First-principles data

## GeLi₂O₆W [R-3]
PET-OMAD-S (machine-learned potential) results
remark: without LO-TO splitting
highest zone-center phonon: 888 cm-1

## IrO₄Rh [Cmmm]
DFT (PBE) results
remark: without LO-TO splitting
highest zone-center phonon: 718 cm-1

## AlCu₂InO₄ [P-3m1]
DFT (PBEsol) results
remark: without LO-TO splitting
highest zone-center phonon: 753 cm-1

## InSSbTe₂ [R3m]
PET-OMat-S+D3(BJ) (machine-learned potential) results
remark: without LO-TO splitting
highest zone-center phonon: 212 cm-1

## CoCuNi [I4mm]
EAM (force field) results
remark: without LO-TO splitting
highest zone-center phonon: 270 cm-1

## AsGaInN [P3m1]
PET-MAD-S 1.6 (machine-learned potential) results
remark: without LO-TO splitting
highest zone-center phonon: 552 cm-1

## Ge₂P₃Si [Cm]
SevenNet-l3i5+D3(BJ) (machine-learned potential) results
remark: without LO-TO splitting
highest zone-center phonon: 465 cm-1

## BGaP₂ [P3m1]
DFT (PBE) results
remark: without LO-TO splitting
highest zone-center phonon: 696 cm-1

## As₂Ga₂In₃P₃ [Cm]
DFT (PBE) results
remark: without LO-TO splitting
highest zone-center phonon: 335 cm-1

## ordered CdSe₀.₂Te₀.₈ [R3m]
DFT (PBEsol) results
remark: without LO-TO splitting
highest zone-center phonon: 183 cm-1

## Sr2HfTiO6 [I4/m]
MACE-MPA-0 (machine-learned potential) results
remark: without LO-TO splitting
highest zone-center phonon: 795 cm-1

## Ta2AsP [P-6m2]
DFT (PBE) results
remark: without LO-TO splitting
highest zone-center phonon: 366 cm-1

## AlIn₆ [C2/m]
DFT (PBE) results
remark: without LO-TO splitting
highest zone-center phonon: 176 cm-1

## AlAs₂In₂Sb [Imm2]
DFT (PBE) results
remark: without LO-TO splitting
highest zone-center phonon: 320 cm-1

## ordered Sn₀.₅Ge₀.₂₅Si₀.₂₅ [Cm]
DFT (PBEsol) results
remark: without LO-TO splitting
highest zone-center phonon: 248 cm-1

## BNb₂P [P6₃/mmc]
DFT (PBE) results
remark: without LO-TO splitting
highest zone-center phonon: 611 cm-1